With hybrid DFT (HSE06), we obtain for B19 MoPt (-1% uniaxial strain along [001]) (remark: without LO-TO splitting) a highest-frequency Γ mode without LO–TO splitting of 235 1/cm.
With hybrid DFT (HSE06), we obtain for Nb$_2$O$_8$PbSr (C2/m, #12) a calculated energy gap of 4.22 eV.
With DFT (PBEsol), we obtain for Sn3P4 (P-43m) a softest optical mode frequency at q = 0 (negative if unstable) of 72.04 1/cm.
Calculations on ordered GeS₀.₂₅Se₀.₂₅Te₀.₅ (R3m) with DFT (PBEsol) (remark: doubtful: it relaxed to a cell whose proportions differ from the given one's by over 8%) yield a softest optical mode frequency at q = 0 (negative if unstable) of -97.14 1/cm.
Calculations on WAlS3O (P-1) with hybrid DFT (HSE06) (remark: doubtful: a missing or small moment may come from starting with too little spin, or none) yield a calculated energy gap of 0.00 eV.
With optB88-vdW, we obtain for γ-AlTi (-3% uniaxial strain along [001]) an electronic density of states near the Fermi level (within about 0.2 eV) of 0.912 states/eV per atom, an average Fermi velocity of 3.633 10⁵ m/s, an E$_{strained}$ − E$_{unstrained}$ of 4.450 meV/atom and a uniaxial stress (tension positive) of -2.687 GPa.
With DFT-LDA, we obtain for C$_2$SiVW$_2$ (Cm, #8) a calculated energy gap of 0.00 eV.
With PET-OMAD-S (machine-learned potential), we obtain for AgPdZn (I4mm, #107) a single-crystal elastic constant C44 of 72.64 GPa, a Hill-averaged Poisson ratio of 0.363, a longitudinal sound speed in the polycrystalline material of 4.248 km s⁻¹, an aggregate shear-wave velocity V$_S$ of 1.970 km s⁻¹ and an elastic-constant Debye temperature T$_D$ of 269.5 K.
Calculations on CsNbRb$_2$Se$_4$ (I$\bar{4}$2m, #121) with SevenNet-0 (machine-learned potential) (remark: doubtful: it relaxed to a cell whose proportions differ from the given one's by over 8%) yield a ΔH$_f$ of -1.09 eV per atom.
Calculations on As$_4$Ga$_3$In$_4$P$_3$ (R3m, #160) (+3% uniaxial strain along [0001]) with DFT (r2SCAN) yield an average strain perpendicular to the loading direction of -0.601 %.
Calculations on SnReS₄ (R3m, no. 160) with r2SCAN+rVV10 yield a cell volume per atom of 20.2 A^3/atom.
With DFT (r2SCAN), we obtain for MoNb$_2$TaW$_2$ (Cmmm, #65) an electron-phonon coupling constant λ of 0.395 and an electronic MFP λ$_e$ (T = 300 K) of 11.06 nm.
With DFT (r2SCAN), we obtain for CsCl-type KH (Pm-3m) (+2.4% biaxial strain in the (001) plane, other dimensions held) a calculated energy gap of 2.70 eV.
Calculations on AlC$_2$Ti (P$\bar{6}$m2, #187) with DFT (PBEsol) yield a c-axis Drude plasma frequency of 6.386 eV, a ⟨ρλ⟩ (orientational average) of 8.982 10⁻¹⁶ Ω m², a resistivity–mean free path product in the basal plane of 12.08 10⁻¹⁶ Ω m², a (ρλ)_c of 5.936 10⁻¹⁶ Ω m², a Hill-averaged Poisson ratio of 0.351 and a longitudinal sound speed in the polycrystalline material of 8.604 km s⁻¹.
Experiment gives O7Sr2Ta2 (Cmcm) a band gap of 4.55 eV (powder). With evGW0@r2SCAN, we obtain for O$_7$Sr$_2$Ta$_2$ (Cmcm, #63) a calculated E$_g$^dir of 5.042 eV.
With DFT (PBEsol), we obtain for AgAlTe$_2$ (P$\bar{4}$m2, #115) a single-crystal elastic constant C13 of 43.62 GPa, a single-crystal elastic constant C33 of 68.29 GPa, a single-crystal elastic constant C44 of 21.43 GPa, a Hill-averaged Poisson ratio of 0.355, a longitudinal sound speed in the polycrystalline material of 3.664 km s⁻¹ and an aggregate shear-wave velocity V$_S$ of 1.738 km s⁻¹.
Calculations on LiYS2 (I41/amd) with hybrid DFT (HSE06) yield a calculated E$_g$^dir of 2.949 eV.
Calculations on As$_4$Ga$_2$In$_3$Sb (R3m, #160) (-1% biaxial strain in the (0001) plane) with DFT (r2SCAN) yield a lattice parameter a of 4.217 angstrom, a c-axis length of 52.74 angstrom, a crystal density of 5.551 g/cc, a mean nearest-neighbour (NN) spacing of 2.549 angstrom, a minimum distance from As to its nearest neighbors of 2.452 angstrom and a longest As bond length in the first coordination shell of 2.648 angstrom.
Calculations on Ni$_2$Pt$_7$ (P$\bar{3}$1m, #162) (at 5 GPa) with hybrid DFT (HSE06) yield a cell volume per atom of 14.3 A^3/atom.
With DFT (r2SCAN), we obtain for Cs$_2$H$_4$Zn (I4/mmm, #139) a ΔH$_f$ of -0.17 eV per atom.
With EV93, we obtain for Al$_2$GaP$_3$ (P3m1, #156) (at 0.5 GPa) a calculated energy gap of 2.05 eV.
Calculations on Sc3InN4 (I4/mmm) (-1% uniaxial strain along [001]) with HLE17 yield a calculated E$_g$^dir of 1.067 eV.
With r2SCAN+rVV10, we obtain for Ni$_3$Pd (Fmmm, #69) an electronic density of states near the Fermi level (within about 0.4 eV) of 1.174 states/eV per atom, a near-E$_F$ spin polarization of -76.04 % and a highest spin magnetic moment among all atomic sites of 0.852 Bohr magnetons.
With DFT (PBEsol), we obtain for K2SCl4 (I4/mmm) a ΔH$_f$ of -1.23 eV per atom.